First-principles data

[optB86b-vdW] PbCd2SSe2 [Cm], on the lattice of HgCd2SSe2: m_e* = 0.53 mₑ
[DFT-PBEsol] Sn₂Al₂O₇ [C2/c, no. 15]: m_e* = 0.34 mₑ